First-principles data

When NbO2F (space group Cc) (at 300 K) is calculated with r²SCAN, the a-axis phonon thermal conductivity κ$_{ph}$ is 3.0 W/m·K, the κ$_L$ along b is 3.1 W/m·K and the LTC along the c-axis is 3.8 W/m·K.

When BaW$_2$O$_6$ (space group C2/m) (at 300 K) is calculated with r2SCAN+U, the κ$_{ph}$ is 3.5 W/m·K, the lattice thermal conductivity κ$_{pure}$ of isotopically pure material is 3.6 W/m·K, the lattice thermal conductivity of a polycrystal with 100 nm grains is 2.9 W/m·K, the thermal diffusivity due to phonons is 1.7 mm²/s, the C$_V$/V is 2.03 MJ/(m³ K) and the anharmonic phonon line width in % of frequency (heat-capacity-weighted average) is 2.3.

We ran r²SCAN on Y$_3$Au$_3$Sb$_4$ (space group I-43d) (at 300 K) and found that its κ$_{ph}$ is 1.4 W/m·K, its lattice thermal conductivity κ$_{pure}$ of isotopically pure material is 1.4 W/m·K, its lattice thermal conductivity of a polycrystal with 100 nm grains is 0.87 W/m·K, its thermal diffusivity due to phonons is 0.83 mm²/s, its C$_V$/V is 1.66 MJ/(m³ K) and its anharmonic phonon line width in % of frequency (heat-capacity-weighted average) is 1.7.

We ran r²SCAN on Ca$_2$HfO$_4$ (space group Pbam) (at 600 K) and found that its κ$_{ph}$ is 4.5 W/m·K, its lattice thermal conductivity κ$_{pure}$ of isotopically pure material is 4.5 W/m·K, its lattice thermal conductivity of a polycrystal with 100 nm grains is 3.6 W/m·K, its thermal diffusivity due to phonons is 1.5 mm²/s, its C$_V$/V is 2.98 MJ/(m³ K) and its anharmonic phonon line width in % of frequency (heat-capacity-weighted average) is 4.3.

When KNaGdNbO$_5$ (space group P4/nmm) (at 300 K) is calculated with r²SCAN, the a-axis phonon thermal conductivity κ$_{ph}$ is 2.9 W/m·K, the κ$_L$ along b is 2.9 W/m·K and the LTC along the c-axis is 1.9 W/m·K.

We ran r2SCAN+rVV10 on BiGa$_2$AlSe$_6$ (space group C2/c) (at 300 K) and found that its κ$_{ph}$ is 0.95 W/m·K, its lattice thermal conductivity κ$_{pure}$ of isotopically pure material is 0.96 W/m·K, its lattice thermal conductivity of a polycrystal with 100 nm grains is 0.75 W/m·K, its thermal diffusivity due to phonons is 0.69 mm²/s, its C$_V$/V is 1.37 MJ/(m³ K) and its anharmonic phonon line width in % of frequency (heat-capacity-weighted average) is 2.0.

We ran r2SCAN+U on GaZrMoO6 (space group P42nm) (at 300 K) and found that its a-axis phonon thermal conductivity κ$_{ph}$ is 5.1 W/m·K, its κ$_L$ along b is 5.1 W/m·K and its LTC along the c-axis is 4.6 W/m·K.

We ran r²SCAN on Zr$_3$O$_3$N$_2$ (space group Cm) (at 300 K) and found that its a-axis phonon thermal conductivity κ$_{ph}$ is 8.7 W/m·K, its κ$_L$ along b is 12 W/m·K and its LTC along the c-axis is 12 W/m·K.